DFT results

Formula, Case, Theory, Remark, Result
interstitial H near the interface of Hf0.5Zr0.5O2/SiO2 on Si(001), "1.3 Å into the amorphous SiO2 from interface 1, the upper (001) face of Si against SiO2, bonded to 1 Si at charge +1, bonded to 1 Si at charge -1", HSE06, one site in one model; its rebonding leaves an atom further out short of a bond, "total spin moment in charge state +1 0.00 μB; distance from the H atom to its nearest bonded neighbor, Si, in the +1 charge state 1.474 Å; IAO atomic charge of H for the defect in charge state +1 -0.14 e"
amorphous In-Ga-Zn-O (In:Ga:Zn = 3:1:1), "In atom (bonded to 6 O; 4.00 Å from the defect) at an O vacancy holding two H (charge 0; as two H on metals; the missing O was bonded to 3 In and 1 Zn; nearest metals In at 2.1 Å, In at 2.1 Å, Zn at 2.3 Å, In at 2.5 Å and Zn at 2.9 Å)", HSE06 on r²SCAN geometries, "such values missed their lab check, which had only other elements; a learned potential made the glass", C_Q (e²qQ/h) of ¹¹⁵In -430 MHz
bare (001) surface of monoclinic HfO2, "Cl atom (bonded to Hf of the surface) of reacted Cl2 (split into Cl (on Hf) and Cl (on O)), coverage = 0.95/nm2", r²SCAN+rVV10, "the surface is metastable, as it has a lower form; other products may be lower", Cl(adsorbate)-Hf(surface) bond distance 2.38 Å; Δz above the uppermost heavy atom of the adsorbate-free surface 0.9 Å
substitutional Pd at a site 3.6 Å below the Cu(100) surface, -, rev-vdW-DF2, this method missed its lab check on pure metals, Pd_Cu defect formation energy with chemical potentials from solid Pd and solid Cu -0.39 eV; energy of segregation from the corresponding site 5.4 Å deep to this site (negative if favorable) 0.00 eV
reaction NiCp(NO)* → Ni(cyclo[CCHCHCHCH])(NO)* + H* on Ni/Si-terminated NiSi(111) precovered with 1.9 (Cp) per nm², slab area 1.54 × 10⁻¹⁴ cm² per cell, RPBE//rev-vdW-DF2, -, Ea from the adsorbed reactant 1.66 eV; ETS − E(gas-phase reactant) 0.64 eV
α-Ga2O3 (R-3c) with F on 4.17% of the O sites (2.6×10²¹ cm⁻³), "periodic array of neutral dopants, at the undoped r2SCAN lattice, no spin-orbit coupling", r2SCAN, the same calculation in HSE06 missed its lab check, "optical effective mass along the c axis (undoped host, rigid bands, same electron concentration) 0.563 mₑ; optical effective mass for E ⊥ c (pure host, rigid bands, equal electron count) 0.526 mₑ"
hexagonal lanthanum sesquioxide, "point defect Ni_La, charge -2, spin 1/2, about C1 symmetry, nucleus: O with 4 La at 2.32 to 2.69 Å, 3.36 Å from the atom with the most spin", PBEsol on HSE06 geometries, -, isotropic hyperfine interaction with the oxygen-17 nucleus -3.54 MHz; electron–nuclear dipolar coupling constant T for ¹⁷O (A∥ = A_iso + 2T) -2.38 MHz; CQ(¹⁷O) -1.47 MHz; integrated spin magnetization in the atom's Voronoi volume 0.017 electrons
bilayer of α-In2Se3-type In2Te3 (fourfold side up) on α-In2Se3-type In2Te3 (fourfold side down) sliding from AbBcA BaCcB to AbBcA CbAaC stacking, "atomic planes listed from the bottom, A/B/C for anions and a/b/c for cations", r²SCAN+rVV10, "not checked against measurements; a layer's own planes slip at some shifts, so it may keep its form only by symmetry; a change to the β form may be easier than sliding", barrier height along the sliding path 27.25 meV per unit cell; energy barrier per unit area for interlayer sliding 1.683 meV/Å^2